{"compound": "Ni3Cd", "space_group": "Pmm2, #25", "system": "with the lattice vectors of Ni3Ag", "method": "DFT (PBEsol)", "average distance from each atom to its closest neighbor [angstrom]": 2.468, "average Cd-site bond length (12 nearest neighbors) [angstrom]": 2.595}
{"compound": "AgCuCl6", "space_group": "R-3, #148", "system": "at 1.5 gigapascals", "method": "r2SCAN meta-GGA", "DOS within ~0.2 eV of EF [states/eV per atom]": 0.781}
{"compound": "ordered CuVSe1.5S1.5", "space_group": "Pm, #6", "method": "PBEsol+DMFT", "largest persistent d-electron local moment in the paramagnet [μ_B]": 0.373, "largest instantaneous d-shell magnetic moment [μ_B]": 1.854, "mass enhancement m*/m": 1.261}
{"compound": "Ti6C", "space_group": "P-31m, #162", "system": "with the lattice vectors of Hf6C", "method": "r2SCAN+SOC", "DOS within ~0.2 eV of EF [states/eV per atom]": 0.956}
{"compound": "CsRbSn2O3", "space_group": "R-3m, #166", "method": "rSCAN", "remark": "doubtful: it includes the strain energy of another functional's geometry", "formation energy from the elements [eV atom⁻¹]": -1.6}
{"compound": "Sn3AsO4F3", "space_group": "R3, #146", "method": "r2SCAN meta-GGA", "calculated lowest direct band-gap energy E_dir [eV]": 3.952}
{"compound": "PbZn2SnS4", "space_group": "Pmmm, #47", "method": "DFT (PBEsol)", "formation energy from the elements [eV atom⁻¹]": -0.4}
{"compound": "K2HgSe2", "space_group": "C2/m, #12", "method": "r2SCAN meta-GGA", "formation energy from the elements [eV atom⁻¹]": -1.0}
{"compound": "C6H17BiN2O5", "space_group": "P-1, #2", "method": "PBEsol+D3(BJ)", "average electron effective mass [mₑ]": 1.79}
{"compound": "BaEr2PdO5", "space_group": "Immm, #71", "method": "PBEsol+SOC", "calculated bandgap energy [eV]": 0.0}
{"compound": "Mg2Zn2CdSe4Te", "space_group": "Cm", "system": "Cm order with 47% unlike pairs", "method": "TM", "remark": "doubtful: it includes the strain energy of another functional's geometry", "formation energy from the elements [eV atom⁻¹]": -0.7}
{"compound": "HfTaNb2O8", "space_group": "C2/m, #12", "method": "r2SCAN meta-GGA", "formation energy from the elements [eV atom⁻¹]": -3.0}
{"compound": "Mg3P2", "space_group": "C2/m, #12", "lab value": "Mg3P2 (cubic, Ia-3): formation enthalpy -466 kJ/mol", "method": "SOGGA11", "formation energy from the elements [eV atom⁻¹]": -0.9}
{"compound": "SbB2NAs2", "space_group": "Imm2", "method": "HSE06 hybrid DFT", "remark": "doubtful: it includes the strain energy of another functional's geometry", "formation energy from the elements [eV atom⁻¹]": 0.2}
{"compound": "TiCoBi", "space_group": "F-43m, #216", "method": "GW (G0W0 from PBE)", "calculated lowest direct band-gap energy E_dir [eV]": 1.914}
{"compound": "FeCu", "space_group": "P4/mmm, #123", "method": "HSE03", "calculated bandgap energy [eV]": 0.0}